Computed values

[DFT-r2SCAN] Ca2Pt3InSi4 [P-4m2]: intensity reflection coefficient at 450 nm = 36 %, intensity reflection coefficient at 550 nm = 46 %, intensity reflection coefficient at 633 nm = 56 %, intensity reflection coefficient at 650 nm = 58 %
[DFT-r2SCAN] InTa4C3 [P6_3/mmc]: optical absorption per unit volume of a small spherical particle in water between 400 and 700 nm = 10 μm²/μm³, optical absorption per unit volume of a small spherical particle in water between 700 and 1350 nm = 3.5 μm²/μm³
[DFT-HSE06] Cr2MnTlO8 [C2/m]: largest sphere-integrated Mn moment magnitude = 3.30 Bohr magnetons
[DFT-r2SCAN] Cu5Rh3 [Cmmm]: nearest-neighbour Cu–Cu distance = 2.57 Å, nearest-neighbour bond length d(Rh–Cu) = 2.57 Å
[DFT-r2SCAN] ZrLa6O12 [R-3]: principal EFG component V_zz at the La site = 8.12 ×10²¹ V/m², La quadrupolar asymmetry parameter η_Q = 0.45, La NQCC (absolute value) = 40.4 MHz, highest ν_NQR(La) = 8.48 MHz, principal EFG component V_zz at the Zr site = 11.5 ×10²¹ V/m², Zr quadrupolar asymmetry parameter η_Q = 0.00
[r2SCAN+rVV10 shifted to the HSE06 gap] Sc3Ag2CsSe6 [C2/m]: refractive index n at 43° from [100] (λ = 589 nm) = 3.06, n (E ∥ b, λ = 589 nm) = 3.10, n at 589 nm along the indicatrix axis 22° from the crystallographic c axis = 3.15
[DFT-r2SCAN] Pd3MgBa2As4 [P-4m2]: average volume of barium atoms by Bader partitioning = 25.0 Å3, average volume of magnesium atoms by Bader partitioning = 6.7 Å3, average volume of palladium atoms by Bader partitioning = 20.8 Å3, average volume of arsenic atoms by Bader partitioning = 24.7 Å3
[r2SCAN+rVV10] SnP15 [P-1]: number of 5s electrons per tin atom in filled states = 1.8, occupied Sn 5s band centre relative to E_F = -6.47 eV, number of 5p electrons per tin atom in filled states = 2.0, occupied Sn 5p band centre relative to E_F = -4.19 eV, number of 3p electrons per phosphorus atom in filled states = 3.3, occupied P 3p band centre relative to E_F = -5.25 eV